trigonal NbMoS3Se (P3m1) by r2SCAN+D3(BJ) (remark: doubtful) → density of states N(E) averaged over approximately EF ± 0.4 eV 0.357 states/eV per atom
trigonal K2PtSi2(11-20) surface (P-3m1), 5.7 Å film by GGA-PBE → ionization energy 3.03 eV
hexagonal K3Sb(0001) surface, 10.7 Å film by DFT-LDA → ionization energy 2.56 eV [measured: K3Sb (phase not stated): ionisation energy = 2.6 eV (film, effective photoemission threshold of photocathode)]
monoclinic NaInSi2O6 (C2/c) by GGA-PBE → calculated bandgap 3.48 eV
rhombohedral CdCoO2 (R-3m) by GGA-PBEsol → bulk modulus K 174 GPa
C54-TiSi2(001) surface, 10.6 Å film by GGA-PBEsol → specific surface energy 2.14 J/m^2
rhombohedral Hf2Zr2TiN5 (R3m), neutral Hf on the Ti site, 40-atom cell, from the pure elements by SevenNet-l3i5 (machine-learned potential) → formation energy -0.28 eV
tetragonal Sn3PbSe2Te2 (I4/mmm) by DFT-LDA → mass density 7.149 g cm⁻³, ⟨dNN⟩ 3.035 Å, a-axis lattice constant 6.097 Å, c lattice constant 12.20 Å, Pb–neighbour distance averaged over the 6 closest atoms 3.062 Å, Sn–neighbour distance averaged over the 6 closest atoms 3.045 Å
B3 AgCl by r2SCAN+D3(BJ) → low-frequency dielectric constant 5.9 [measured: AgCl (rock salt (B1), Fm-3m): static permittivity = 12.3 (at 1 MHz)]
tetragonal NbN(110) surface (I41md), 7.2 Å film by r2SCAN+rVV10 → E_vac − E_CBM 2.66 eV
orthorhombic Te(100) surface (Cmmm), 4.5 Å film by r²SCAN (remark: doubtful) → density of states N(E) averaged over approximately EF ± 0.2 eV 0.939 states/eV per atom
CdTe, (10-10)-oriented slab, about 12 Å thick, with S for the outermost Te by PBE0@PBE → calculated bandgap 2.31 eV